r2SCAN+SOC predicts that C11H12Cl3NO3 [P-1, triclinic] has a valence spin splitting of 0.00 meV, a valence spin splitting coefficient α of 0.00 eV Å, a conduction spin splitting of 0.00 meV and a conduction spin splitting coefficient α of 0.00 eV Å.
r2SCAN+SOC predicts that pyrite-type zinc peroxide has a valence spin splitting of 0.00 meV, a valence spin splitting coefficient α of 0.00 eV Å, a conduction spin splitting of 0.00 meV and a conduction spin splitting coefficient α of 0.00 eV Å.